Calculated properties

compound	space group	system	functional	remark	result
monoclinic HfO2	P21/c	vacancy of O next to interstitial H, charge +1, at a 3-fold site of O, C1 symmetry, local vibrational mode: the 2nd highest of 2	PBEsol at r2SCAN's lattice	the H fills the vacancy	harmonic vibrational wavenumber 1072 cm-1
Mo	Im-3m	Pb on Mo's site at the coherent twin boundary on (112)	r2SCAN	-	lead Bader net charge at the nearest site to the fault plane -0.40 e; shortest interatomic distance from Pb at the site adjacent to the fault plane (closest site) 2.825 Å; QTAIM charge of Pb at a site remote from the fault -0.39 e; distance between Pb and its closest neighboring atom, far from the fault 2.819 Å; relaxation volume at a bulk-like site far from the fault plane 6.4 Å³
amorphous oxide with a metal composition of In:Ga:Zn = 3:1:2	-	Ga atom (bonded to 5 O; 3.66 Å from the defect) at interstitial H (charge -1; as H on metal; nearest metals In at 1.7 Å, Zn at 2.4 Å, Zn at 2.4 Å, Zn at 2.5 Å and In at 2.8 Å)	HSE06 on r2SCAN geometries	such values missed their lab check; a learned potential made the glass; usually not the lowest form at this charge; the sign means little, as η is near 1	⁷¹Ga QCC (C_Q) 9.9 MHz
Al,Sc-codoped t-ZrO2 (P42/nmc) with 3.12% Al and 3.12% Sc on the cation sublattice and 1.56% of O sites vacant for charge compensation	-	zero pressure, one Zr30AlScO63 SQS	HSE06	not checked against measurements	theoretical electronic band gap (counting any defect levels) 5.64 eV